Calculated properties

compound  symmetry  case  method  remark  net moment [μB per atom]
RuAu3 intermetallic  P-6m2, No. 187  -  DFT (LDA)  -  0.17
cobalt lead iodide CoPb2I6  C2/m, No. 12  -  MS0  -  0.33
Zr2VAl3  R-3m  +2.4% uniaxial strain along [0001], other dimensions held  DFT-PBEsol  -  0.07
tantalum vanadium molybdenum oxide TaV2MoO6  R3, No. 146  P = 5 GPa  DFT-PBEsol  doubtful: it relaxed to a cell whose proportions differ from the given one's by over 8%  0.30
strontium chromium germanide SrCrGe  P4/nmm, No. 129  -  DFT-PBEsol  not the ground state  0.98
lanthanum palladium manganese germanide LaPdMnGe2  I-4m2, No. 119  ε_biax = +2% in the (110) plane  r2SCAN+rVV10  -  0.84
FeNi5 intermetallic  P2/m, No. 10  -  PBEsol+SOC  -  0.99
LaMn2Ga2 intermetallic  I4/mmm, No. 139  -  DFT-PBEsol  not the ground state  0.96